First-principles data

1. elementary step CH₃NC(CH₃)NC* + * → CH₂NC(CH₃)NC* + H* on Ru(0001): harmonic transition-state theory on optB88-vdW//rev-vdW-DF2 (remark: the same calculation in rev-vdW-DF2 missed its lab check on barriers) log10 kf(200 °C) in s⁻¹ 9.0, log10 kf(300 °C) in s⁻¹ 9.7, log10 kf(400 °C) in s⁻¹ 10.2, log10 of the reverse rate coefficient in s⁻¹ per surface site at 300 °C, for unit coverages of the reacting species 6.5